{"formula": "Al7BN8", "sg": "No. 8", "case": "Ag atom occupying an Al lattice site (Ag_{Al}), ordered compound, not a random alloy, Wyckoff site 4b, 4 × N at d_avg = 1.90 Å", "xc": "HSE06 hybrid DFT", "remark": "less sure for a partly filled d or f shell; a charge may not be stable; the host's gap may be too narrow", "transition level above valence band (+3/+2) [eV]": 0.18, "transition level below conduction band (+3/+2) [eV]": 4.87}
{"formula": "InAlP2", "sg": "No. 115", "case": "Co atom occupying an In lattice site (Co_{In}), at the chemical-potential limit giving the lowest formation energy, Δμ(Co) = -0.38 eV, Δμ(In) = -0.1 eV (elemental references)", "xc": "r2SCAN with HSE06 band edges", "remark": "not checked against measurements", "formation energy with Fermi level at valence band top (charge +1) [eV]": 1.80, "formation energy with Fermi level at valence band top (charge 0) [eV]": 1.94, "formation energy with Fermi level at valence band top (charge -1) [eV]": 2.54, "formation energy with Fermi level at valence band top (charge -2) [eV]": 4.74, "formation energy with Fermi level in mid gap [eV]": 1.41}
{"formula": "Si-terminated ZrSi2(021) with H at the transition state for inward diffusion", "case": "axes c < a < b, the most weakly bound atom of an adsorbed layer of 9.8 H atoms/nm² (6 per cell), with the others left on the surface, between its most stable site on the surface and that up to 2.58 Å deep", "xc": "rev-vdW-DF2", "vibrational frequency of H in the fixed host (lower of two modes across the path) [cm⁻¹]": 826, "vibrational frequency of H in the fixed host (higher of two modes across the path) [cm⁻¹]": 1355}
{"formula": "alpha-cristobalite SiO2 (101) surface carrying 4.9 × 10¹⁴ single silanols/cm²", "case": "band of the O-H stretch of weakly hydrogen-bonded OH bonded to In and Si (one mode per cell) at the reacting site before the step In-O-H* + HfCl4 → In-O-HfCl3* + HCl (earlier: InMe3 binds at O-H and loses Me as CH4, then H2O replaces the grafted group's Me with OH, releasing CH4 (twice)), slab model with a cell area of 1.6 nm²", "xc": "rev-vdW-DF2", "mean length of the stretching bonds [Å]": 0.988}
{"formula": "CdF2(111)", "case": "reaction Cd(OCH3)* + F* → Cd vacancy + CdF(OCH3)(g) at a top Cd atom (originally bonded to 7 F), 1.50 nm² cell", "xc": "RPBE//r2SCAN+rVV10", "remark": "not checked against measurements; a state may be metastable", "desorption energy of the etch product [eV]": 2.39}
{"formula": "HfF4(100) with one added HfF4 unit", "case": "ligand transfer F* + BCl3 → Cl* + BFCl2, which hands Cl to the added Hf atom (originally bonded to 6 F), 1.52 nm² cell", "xc": "r2SCAN+rVV10", "remark": "not checked against measurements", "energy of the most strongly bound state found (relative to the separated reactants) [eV]": -1.24, "reaction energy (from the most strongly bound state found to the separated products) [eV]": 0.90}
{"formula": "amorphous In-Zn oxide (In:Zn = 1:3)", "case": "Zn atom (bonded to 4 O; 3.46 Å from the defect) at interstitial H (charge -1; as H on metal; nearest metals Zn at 1.6 Å, Zn at 1.7 Å, Zn at 2.7 Å, In at 2.9 Å and Zn at 3.2 Å)", "xc": "r2SCAN meta-GGA", "remark": "such values missed their lab check; a learned potential made the glass; usually not the lowest form at this charge; includes a lasting rearrangement of the glass", "quadrupole coupling C_Q of ⁶⁷Zn [MHz]": 16.4, "field-gradient asymmetry η": 0.80}
{"formula": "interstitial Mn atom in organosilicate glass (SiCOH) with 25% CH2 bridges", "case": "EF = E_CBM − Eg/2", "xc": "r2SCAN meta-GGA", "remark": "not checked against measurements; the glass is a bond-switching model; no lower charge was tried", "most stable charge state [e]": 0.00}
{"formula": "Ti substituting for Ir at the Σ3 (112)[1-10] symmetric tilt grain boundary in IrAl with the CsCl structure", "case": "Γ = 1/0.88 atoms/nm²", "xc": "RPBE", "remark": "not checked against measurements", "segregation energy from a substitutional site in bulk IrAl (negative if bound) (most stable site) [eV]": -0.50}
{"formula": "ring opening of SiF2O(SiH2O) (a cluster model for strained SiO2) by H3PO4 in water at the Si–O bond of SiF2-O", "case": "with 3 extra explicit water molecules and 1 M etchant, via an associative route", "xc": "LC-ωPBE-D3(BJ)/SMD//B3LYP-D4", "remark": "this method missed its lab check; no saddle was found, so a constrained structure stands in for it", "Gibbs energy of the first transition state relative to the separated reactants (Si-O forms, 25 °C) [kJ/mol]": 35.4}
{"formula": "dissociation of SiCl4* into SiCl3* and Cl* on the Si-terminated Mo3Si(110) surface precovered with 5.9 Si atoms/nm²", "case": "periodic surface cell of 1.35 square nanometres", "xc": "harmonic transition-state theory on r2SCAN+rVV10//rev-vdW-DF2", "remark": "the same calculation in rev-vdW-DF2 missed its lab check on clean surfaces' barriers", "log10 of the forward rate constant in s⁻¹ (200 °C)": -0.6, "log10 of the forward rate constant in s⁻¹ (300 °C)": 1.6, "log10 of the forward rate constant in s⁻¹ (400 °C)": 3.2, "log10 of the backward rate constant in s⁻¹ (300 °C, per site at unit coverages)": 3.4, "log10 of the reaction probability per collision from the gas (300 °C)": -10.7}
{"formula": "ferroelectric orthorhombic hafnia", "case": "Mg–Ti defect pair (Mg_{Hf}–Ti_{Hf}), charge -1, spin 1/2, about C1 symmetry, nucleus: Mg with 7 O at 2.08 to 2.46 Å, part of the defect, 2.08 Å from the atom with the most spin", "xc": "r2SCAN on HSE06 geometries", "remark": "this charge is never the stable one; the electron may be partly the host's own; the isotropic part lacks core polarization", "isotropic ²⁵Mg hyperfine coupling a [MHz]": 2.87, "axial ²⁵Mg hyperfine coupling b (A∥ = a + 2b) [MHz]": -0.18}
{"formula": "clean Ru(0001)", "case": "band of the C-H stretch of CH3 bonded to N (the 2nd highest in wavenumber of 7 such; 2 modes per cell) at the reacting site after the step Ta(NMe2)5 → Ta(NMe2)4* + NMe2*, slab model with a cell area of 1.0 nm²", "xc": "r2SCAN+rVV10", "remark": "such values missed their lab check in r2SCAN+rVV10; the product may have lower forms", "harmonic wavenumber of the band's lowest mode [cm-1]": 3108, "harmonic wavenumber of the band's highest mode [cm-1]": 3131}
{"formula": "amorphous oxide of Ga and Zn in the atomic ratio 1:1", "case": "O atom (neighbours Ga at 1.85 Å (which has 4 O), Ga at 1.85 Å (4 O), Zn at 2.21 Å (4 O), Zn at 2.36 Å (5 O)), no defects, quench #4, broadening = 1 eV, energy calibrated to expt. ZnO peak", "xc": "LAK with a full core hole on r2SCAN geometries", "remark": "not checked against measurements; a learned potential made the glass", "peak cross-section of the O K-edge absorption (1st of 6 peaks) [Mb]": 0.90, "peak cross-section of the O K-edge absorption (2nd of 6 peaks) [Mb]": 0.91, "peak cross-section of the O K-edge absorption (3rd of 6 peaks) [Mb]": 0.88, "peak cross-section of the O K-edge absorption (4th of 6 peaks) [Mb]": 0.87, "peak cross-section of the O K-edge absorption (5th of 6 peaks) [Mb]": 0.61, "peak cross-section of the O K-edge absorption (6th of 6 peaks) [Mb]": 0.40}
{"formula": "B3 aluminum arsenide", "case": "O–vacancy defect pair (O_{As}–V_{Al}), energetically preferred configuration in each charge state", "xc": "HSE06 hybrid DFT", "remark": "not checked against measurements", "lowest principal value of the elastic dipole (positive if it expands the crystal) (charge -2, Fermi level at the valence band top) [eV]": -19.2, "middle principal value of the elastic dipole (positive if it expands the crystal) (charge -2, Fermi level at the valence band top) [eV]": -19.2, "highest principal value of the elastic dipole (positive if it expands the crystal) (charge -2, Fermi level at the valence band top) [eV]": -9.9}
{"formula": "the reaction MoO2(acac)2* → MoO(acac)2* + O* on Mo(110) precovered with 5.7 CH3 per nm²", "case": "1.75 nm² cell, acac: acetylacetonate", "xc": "rev-vdW-DF2", "remark": "this method missed its lab check on clean surfaces' barriers; no saddle, and the path may rise further", "energy of the proposed path's top above the adsorbed reactant [eV]": 0.28, "energy of the proposed path's top relative to the gas-phase reactant [eV]": -3.59}
{"formula": "cubic yttria", "sg": "No. 206", "case": "Fe atom occupying an Y lattice site (Fe_{Y}), Y site with 6 O ligands, mean bond length 2.28 Å, net spin moment 4 μB when the charge is +1 and 5 μB when it is 0", "xc": "HSE06 hybrid DFT", "remark": "the host also self-traps holes; such energies were too low in their lab check", "vertical photoionization energy (hole release from charge +1) [eV]": 2.30}
{"formula": "reaction Rh(EtCp)(chd)* → Rh(chd)* + (EtCp)* on Rh(111) precovered with 5.7 NH per nm²", "case": "1.57 nm² cell, chd: 1,3-cyclohexadiene", "xc": "harmonic transition-state theory on r2SCAN+rVV10//rev-vdW-DF2", "remark": "the same calculation in rev-vdW-DF2 missed its lab check on clean surfaces' barriers; DFT didn't follow the whole path; the slab's lower magnetic state isn't used; may be too fast, as any rise to the separated fragments isn't counted", "log10 of the forward rate constant in s⁻¹ (200 °C)": -8.0, "log10 of the forward rate constant in s⁻¹ (300 °C)": -4.4, "log10 of the forward rate constant in s⁻¹ (400 °C)": -1.8, "log10 of the reaction probability per collision from the gas (300 °C, if the layer doesn't block it)": -11.9}
{"formula": "oxygen vacancy in amorphous Sn–Zn–O (Sn:Zn = 1:2)", "xc": "r2SCAN meta-GGA", "remark": "a learned potential made the glass; not checked against measurements; the RPA puts such levels lower in energy; some of its traps are shallow in r2SCAN, and may ionise in a larger cell", "standard deviation over sites of the transition level (+2/0) [eV]": 0.42, "standard deviation over sites of the transition level (+2/0, after any downhill hop at each charge) [eV]": 0.41, "standard deviation over sites of the transition level (+2/0, with both charges kept at one site) [eV]": 0.27}
{"formula": "reaction CoCp(CO)2* → Co(CO)2* + (Cp)* on Co/Si-terminated CoSi(100) precovered with 14.1 Si per nm²", "case": "periodic surface cell of 1.56 square nanometres", "xc": "harmonic transition-state theory on optB88-vdW//rev-vdW-DF2", "remark": "the same calculation in rev-vdW-DF2 missed its lab check on clean surfaces' barriers; the surface itself rearranges; the barrier may be too high, as the path starts above the reactants' lowest state; DFT didn't follow the whole path; may be too fast, as any rise to the separated fragments isn't counted", "log10 of the forward rate constant in s⁻¹ (200 °C)": 8.5, "log10 of the forward rate constant in s⁻¹ (300 °C)": 9.4, "log10 of the forward rate constant in s⁻¹ (400 °C)": 10.0}
{"formula": "rearranged form of bare β-Si3N4(0001)", "case": "one impact of a neutral 15 eV Ar atom, incident along the normal, on a line that passes 1.78 Å from N 0.8 Å below the top and 0.46 Å from Si 1.9 Å below the top, slab at 0 K, depths below the host's highest atom, negative above it", "xc": "r2SCAN molecular dynamics", "remark": "one trajectory, not a mean", "gain in potential energy (at 59.9 fs) [eV]": 9.23, "gain in potential energy (at 76.7 fs) [eV]": 7.52, "gain in potential energy (at 93.6 fs) [eV]": 5.59, "gain in potential energy (at 107.6 fs) [eV]": 3.67, "gain in potential energy (at 121.6 fs) [eV]": 3.30, "gain in potential energy (at 135.7 fs) [eV]": 3.48}
{"formula": "clean (2×2) adatom-reconstructed Si(111) surface, with rest atoms, after uptake of 11.7 F atoms/nm²", "case": "removal of one surface atom as SiF3(g), in-plane supercell area: 1.53 nm2", "xc": "r2SCAN+rVV10", "remark": "not checked against measurements; a rebuilt layer, which a real surface needn't reach; an upper bound", "removal energy (at the easiest site found, with any ligands taken from the surface) [eV]": 3.14}
{"formula": "zinc-blende gallium(III) phosphide", "sg": "No. 216", "case": "Mg–vacancy defect pair (Mg_{Ga}–V_{P}), charge +1, spin 1/2, about C3v symmetry, nucleus: P with 4 Ga at 2.36 Å, 5.77 Å from the atom with the most spin, mean of 6 alike", "xc": "PBEsol on HSE06 geometries", "remark": "this charge is never the stable one", "net spin on the atom (in its Voronoi cell) [electrons]": 0.005}
{"formula": "C (carbon)", "sg": "No. 227", "case": "Mg–H defect pair (Mg_{C}–H_{i}), μ_tot(q = 0) = 1 μB, μ_tot(q = -1) = 0 μB", "xc": "DD-r2SCAN", "remark": "such values missed their lab check", "vertical emission energy if radiative (electron capture at charge 0) [eV]": 3.21, "vertical photoionization energy (electron release from charge -1) [eV]": 3.59, "vertical emission energy if radiative (hole capture at charge -1) [eV]": 1.99, "vertical photoionization energy (hole release from charge 0) [eV]": 2.37}